Within GGA-PBEsol, In substituting for Ge (next to 3 S) in SnGeSSe (Pm) (1 in 8) (remark: doubtful: it includes the strain energy of another functional's geometry) is found to have a substitution energy E_sub of -0.01 eV.
P substituting for S (site 6 of 7) in NbMo3S7Se (P3m1) (1 in 21) was studied in LDA (remark: doubtful: it includes the strain energy of another functional's geometry), where its substitution energy E_sub equals 2.21 eV.
Within PET-OMat-S (machine-learned potential), the Zn(Li) defect (site 1 of 2) in rhombohedral Li2TaNbO6 (R3) (substitution level 1/8) is found to have a substitution energy E_sub of 2.04 eV.
Lu substituting for Zr in tetragonal ZrOS (P4/nmm) (1 in 8) was studied in GGA-PBE (remark: doubtful: it includes the strain energy of another functional's geometry), where its substitution energy E_sub equals 0.59 eV.
The Se(P) defect (site 5 of 5) in trigonal In6P5As (P3m1) (substitution level 1/15) was studied in GGA-PBEsol (remark: doubtful: it includes the strain energy of another functional's geometry), where its substitution energy E_sub equals 0.19 eV.
The W(Mo) defect in hexagonal HfMoN2 (P-6m2) (substitution level 1/9) was studied in MACE-MPA-0 (machine-learned potential) (remark: doubtful: it relaxed to a cell whose proportions differ from the given one's by over 8%), where its substitution energy E_sub equals -1.04 eV.
Within PBEsol+D3(BJ), the Bi(S) defect in trigonal ordered SnS0.5Se1.5 (P3m1) (substitution level 1/4) (remark: doubtful: it includes the strain energy of another functional's geometry) is found to have a substitution energy E_sub of 1.33 eV.
The Sc(Zr) defect in cubic ZrNbF6 (Fm-3m) (substitution level 1/4) was studied in GGA-PBE, where its substitution energy E_sub equals -2.13 eV.
The Mn(Ru) defect (next to 1 Ge, 6 Ru and 6 Si) in rhombohedral ordered RuGe0.25Si0.75 (R3) (substitution level 1/16) was studied in GGA-PBE, where its substitution energy E_sub equals 0.53 eV.
Within GGA-PBE, the Zr(Ta) defect in bcc Ta (substitution level 1/32) is found to have a substitution energy E_sub of 0.51 eV.
The N(O) defect (site 4 of 4) in orthorhombic HfSnSi2O8 (Cmm2) (substitution level 1/16) was studied in GGA-PBE, where its substitution energy E_sub equals 4.50 eV.
The Nb(Ta) defect in hexagonal TaMoS2Se2 (P-6m2) (substitution level 1/4) was studied in GGA-PBEsol (remark: doubtful: it includes the strain energy of another functional's geometry), where its substitution energy E_sub equals 0.04 eV.
Within PBEsol+D3(BJ), the Te(S) defect (site 4 of 7) in triclinic ordered SnS1.75Se0.25 (P1) (substitution level 1/14) (remark: doubtful: it includes the strain energy of another functional's geometry) is found to have a substitution energy E_sub of 1.04 eV.
Within GGA-PBEsol, the Sr(Y) defect (site 1 of 2) in rhombohedral Y2Sc2AlN5 (R3m) (substitution level 1/6) is found to have a substitution energy E_sub of 3.93 eV.
Within rev-vdW-DF2, Nb substituting for Ta (site 3 of 3) in Ta3WMo3 (R3m) (under -2.25% of biaxial strain in the (0001) plane, 1 in 12) (remark: doubtful: it includes the strain energy of another functional's geometry) is found to have a substitution energy E_sub of 0.20 eV.
Within MACE-MPA-0 (machine-learned potential), the Ga(Cd) defect in trigonal CdZn2O3 (P3m1) (substitution level 1/4) is found to have a substitution energy E_sub of -1.98 eV.